First-principles data

CdZn3O4 (space group P3m1) | DFT-PBE | lattice constant a: 3.349 Å | lattice constant c: 11.03 Å | density: 5.773 g/cm³ | mean distance to the nearest neighbour: 2.015 Å | shortest distance between two atoms: 1.972 Å
Ni2GeO4 (space group Fd-3m) | DFT (LDA) | largest spin moment on one atom: 1.528 μB; vs expt.: ordered moment = 2.2 μB (spinel, for Ni, neutron diffraction)
(1 0 1)-oriented tetragonal Gd₂O₂Se surface (space group I4/mmm, no. 139), thickness t = 7.3 Å | DFT-PBEsol | mean distance to the nearest neighbour: 2.319 Å | distance between the film's outermost nuclei: 6.142 Å | shortest distance between two atoms: 2.168 Å
monoclinic Si₇GeC₃Sn₃ (space group Cm, no. 8) | PET-MAD-S 1.6 (machine-learned potential) | elastic Debye temperature: 430.0 K
Li2ClBr (space group P4/mmm), (110) surface, 5.3 Å film | DFT-PBEsol | electron affinity: 1.21 eV
orthorhombic TaTi₃Si₄ (space group Fmmm, no. 69) | PW91 | volume: 15.1 Å³/atom
orthorhombic ordered Sn₀.₇₅Ge₀.₂₅O₂ (space group Pmmm, no. 47), substitutional N impurity at the O site (NO) (site 4 of 4), 1 out of 16 | DFT-PBEsol | net spin moment of the cell: 1 μB | largest spin moment on one atom: 0.557 μB
rhombohedral Rh₃Co₂Ni (space group R32, no. 155) | DFT-PBEsol | energy of formation: 0.07 eV/atom